Calculated properties

1. decomposition of adsorbed SiF3I to adsorbed SiF3 and adsorbed I on silicon-terminated HfSi(210) (indexed with b < c < a): rev-vdW-DF2 dTS(Si-I), breaking bond 2.52 angstrom, modulus of the imaginary harmonic frequency of the transition structure on a rigid slab 73 cm-1, net QTAIM charge on the adsorbate in the transition state -0.27 e, change in forward activation energy on including zero-point energy -0.02 eV